First-principles data

Task: estimate the r²SCAN result for amorphous HfAlZrON (26.1 at.% Hf, 7 at.% Al, 3.7 at.% Zr, 49.3 at.% O and 13.9 at.% N) (remark: a learned potential made the glass).
Answer: total dielectric constant (electronic + ionic) 20.207